First-principles data

RbNbS3 (Cmc21); r²SCAN+rVV10; valence-band separation Ev1 − Ev2 0.17 eV